Simulation summary

SrMnFeAs₂ (strontium manganese iron arsenide) (space group P3̄m1) by DFT-r2SCAN -> in-plane strain for the best simple symmetry-conserving match to the nickel (111) substrate 2.2 %